First-principles data

r2SCAN meta-GGA predicts that MoP2 [Cmc21] (at 12 GPa) has a longest Mo bond length in the first coordination shell of 2.455 Å and a relative change in volume ΔV/V<sub>0</sub> of -5.732 %.